Computed values

Crystal	Symmetry	Theory	Heat of formation [eV atom⁻¹]
tetragonal SnCs2I5Cl	I4mm	r2SCAN+rVV10	-1.2
TcCl3	C2/m	r2SCAN+rVV10	-1.0